Calculated properties

Within HSE, Sb-site Sn in Ti4C2SbP (P-6m2, No. 187) (1 in 4) is found to have a DOS near E_F (about ±0.4 eV) of 0.343 states/eV per atom.